First-principles data

DFT-HSE06 gives the NbSc2Si2 (100) surface (P4/mbm) (13.7 Å film) a calculated Eg of 0.00 eV.